clean amorphous InGaZnO₄, surface Zn atom (bonded to 3 O, and to N of the adsorbate; 1.6 Å below the adsorbate-free surface's top heavy atom) beside intact adsorbed Sn(NMe2)4, adsorbed at a surface density of 0.86 × 10¹⁴ per cm²; r2SCAN ΔSCF on r2SCAN+rVV10 geometries (remark: its lab check passed, but had no case like this; one small patch, and a learned potential made the glass; its calibration, in a metal, may not carry over); Zn 2p3/2 binding energy (referenced to the vacuum level of the adsorbate-free surface, calibrated to one measured line) 1027.47 eV